formula  space group  case  theory  remark  result
H-terminated Si(001)-(2×1)  -  band of the twist of GeH2 bonded to two Si (mixed with the wag of GeH2 bonded to two Si; one mode per cell) at the reacting site before the step H* + H* → H2(g) (with both atoms from the first of two neighbouring top atoms that aren't dimerised (SiH-H and GeH-H); each site atom also has an outer H), 2.4 nm² cell  PBEsol  -  harmonic wavenumber 553 cm⁻¹
(101) surface of α-cristobalite SiO2 with 4.9 Q³ silanols/nm²  -  band of the Si-O stretch of OH bonded to Hf and Si (mixed with the motion of the slab's own bonds; one mode per cell) at the reacting site after the step O-HfCl3* + N2H4 → O-HfCl2(NHNH2)* + HCl (earlier: HfCl4 binds at O-H and loses Cl as HCl), 1.6 nm² cell  PBEsol  such values missed their lab check in r2SCAN+rVV10; the product may have lower forms  harmonic wavenumber 819 cm⁻¹
hydroxylated monoclinic HfO2(-111), with 2.3 terminal OH and 2.3 bridging OH per nm²  -  band of the bend of OH bonded to two Hf (the 2nd highest in wavenumber of 3 such; one mode per cell) at the reacting site after the step O-H* + MoO2Cl2 → O-MoO2Cl* + HCl, 1.3 nm² cell  r2SCAN+rVV10  such values missed their lab check in r2SCAN+rVV10; the product may have lower forms  harmonic wavenumber 883 cm⁻¹; harmonic wavenumber after deuteration (H → D) 646 cm⁻¹
4H-silicon carbide  P63mc  B replacing Si complexed with F replacing C (B(Si)–F(C)), 4H polytype, charge +2, Cs symmetry, local vibrational mode: the 2nd highest of 2, mostly of atoms other than the defect's B and F, in a phonon gap  PBEsol at r2SCAN's lattice  its lab check passed, but had no case like this  harmonic wavenumber 679 cm⁻¹